Computed values

- Ca5Ag (C2/m): r²SCAN ω_p 2.71 eV, √⟨v_F²⟩ 3.63 ×10⁵ m/s, ρ_0λ product 29.0 ×10⁻¹⁶ Ω m², minimum plasma energy ħω_p 2.42 eV, maximum plasma frequency 2.85 eV, resistivity–mean free path product along the best axis 24.9 ×10⁻¹⁶ Ω m²